First-principles data

The reaction O-H* + SiMe3(NEt2) → O-SiMe3* + HNEt2 (SiMe3(NEt2) = (diethylamino)trimethylsilane) on methylated amorphous SiO₂ with 2.8 Si-CH₃/nm² and 1.4 OH/nm² (model of SiOCH) (surface cell area 1.45 nm², p = 10 Pa) was studied in transition-state theory on rev-vdW-DF2//r²SCAN+rVV10 (remark: this method missed its lab check on sticking probabilities; one patch of a glass that a learned potential made; the slab may have a lower form), where its Arrhenius parameter E_a for the rate constant from the adsorbed state at 250 °C equals 0.53 eV, its log10 of the surface reaction rate constant relative to the adsorbed state, k in s⁻¹, T = 250 °C equals 6.5, its log10 of the back-reaction rate constant in s⁻¹ at 250 °C equals 0.9 and its decadic logarithm of the reaction probability per incident molecule at 250 °C equals -5.5.